DFT results

1. amorphous Si3N4 with 4.3 NH2 and 4.3 NH per nm², Mo(C6H6)2 adsorbed on a full inhibitor layer of acetic acid (bound by AcOH + NH2* → C2H3O2* + NH3; 4.3 per nm²), less one molecule per cell,, 1.16 nm² cell: ωB97M-V//r2SCAN+rVV10 (remark: not checked against measurements; a structure isn't fully relaxed; one patch of a glass that a learned potential made; the slab has a lower form) molecular adsorption energy, E(surface + molecule) − E(surface) − E(molecule) -0.95 eV